{"compound": "Sc6Ru5Co", "space_group": "Immm", "system": "(001) surface, 20.0 Å film", "method": "vdW-DF-cx", "density of electronic states g(E) within roughly 0.2 eV on either side of the Fermi level [states/eV per atom]": 0.891}
{"compound": "W2V2S5Se3", "space_group": "P3m1, No. 156", "system": "neutral F interstitial, 36-atom host supercell", "method": "PBEsol+DMFT", "largest paramagnetic-state d-shell local moment at long times [Bohr magnetons]": 0.543, "highest instantaneous on-site magnetic moment of the d electrons [Bohr magnetons]": 1.849}
{"compound": "NbCo4Al5", "space_group": "P4/mmm", "system": "neutral Co-on-Al antisite (site 1 of 3), 40-atom cell", "method": "r²SCAN", "average outward breathing displacement of the defect's nearest neighbours [Å]": -0.025, "maximum displacement of a host atom from its unrelaxed position [Å]": 0.026}
{"compound": "HfTa5N6", "space_group": "P-3m1, No. 164", "method": "GGA-PBEsol", "density of electronic states g(E) within roughly 0.4 eV on either side of the Fermi level [states/eV per atom]": 0.305}
{"compound": "Ta2AgF12", "space_group": "P-1, No. 2", "system": "two-dimensional (2D) nanosheet, layer number N = 1", "method": "r²SCAN+D3(BJ)", "density of electronic states g(E) within roughly 0.2 eV on either side of the Fermi level [states/eV per atom]": 0.375}
{"compound": "Hf6C5", "space_group": "R-3m, No. 166", "method": "r²SCAN+SOC", "density of electronic states g(E) within roughly 0.4 eV on either side of the Fermi level [states/eV per atom]": 0.401}
{"compound": "Pd2AgSn", "space_group": "P4/mmm, No. 123", "system": "neutral Ag vacancy defect, 32-atom host supercell", "method": "optB88-vdW", "density of electronic states g(E) within roughly 0.4 eV on either side of the Fermi level [states/eV per atom]": 0.456}
{"compound": "Li2PbGeSe4 (100) surface", "space_group": "I-42m, No. 121", "system": "thickness t = 10.3 Å", "method": "HSE", "theoretical energy gap [eV]": 2.29}
{"compound": "Ca2MgPt2", "space_group": "Immm, No. 71", "method": "GGA-PBEsol", "density of electronic states g(E) within roughly 0.2 eV on either side of the Fermi level [states/eV per atom]": 0.413}
{"compound": "Mg2In9Sn", "space_group": "P4/mmm", "system": "Cu substituting for Mg, 1 in 4", "method": "HSE", "density of electronic states g(E) within roughly 0.4 eV on either side of the Fermi level [states/eV per atom]": 0.389}
{"compound": "ZrPd12Bi3", "space_group": "P4/mmm, No. 123", "method": "r²SCAN", "unit cell dimension a [Å]": 4.068, "lattice parameter c [Å]": 16.38}
{"compound": "Zr2TiGe2", "space_group": "P4/mbm, No. 127", "method": "SevenNet-0 (machine-learned potential)", "atomic volume [Å³/atom]": 18.8}